First-principles data

Q: What does GGA-PBEsol give for the (11-20) face of MgPbSe₂ [R3m] (6.0 Å thick film)?
A: The EA is 3.54 eV.